Simulation summary

1. SiCl<sub>4</sub>(ads) → SiCl<sub>3</sub>(ads) + Cl(ads) on Si-terminated TaSi<sub>2</sub>(10-12), CH<sub>3</sub>-precovered at 6.5 nm⁻², supercell area of 1.53 nm²: rev-vdW-DF2 (remark: the surface itself rearranges; the barrier may be too low, as DFT didn't follow the whole path) silicon-chlorine distance in the activated complex (bond being broken) 2.53 Å, magnitude of the imaginary frequency at the transition state in the rigid-slab approximation 100 cm^-1, total net Bader charge of the adsorbed species in the TS geometry -0.63 e, change in forward activation energy on including zero-point energy -0.05 eV
2. the reaction SiClN(CH3)2* → SiN(CH3)2* + Cl* on Si-terminated MnP-type RhSi(011) (axes b < a < c): rev-vdW-DF2 silicon-chlorine distance in the activated complex (bond being broken) 2.50 Å, magnitude of the imaginary frequency at the transition state in the rigid-slab approximation 78 cm^-1, total net Bader charge of the adsorbed species in the TS geometry -0.31 e, change in forward activation energy on including zero-point energy -0.03 eV
3. surface reaction SiCl<sub>3</sub>(a) → SiCl<sub>2</sub>(a) + Cl(a) on the Si termination of HfSi(210) (unit cell axes b < c < a): rev-vdW-DF2 silicon-chlorine distance in the activated complex (bond being broken) 2.87 Å, magnitude of the imaginary frequency at the transition state in the rigid-slab approximation 86 cm^-1, total net Bader charge of the adsorbed species in the TS geometry -0.94 e, change in forward activation energy on including zero-point energy -0.01 eV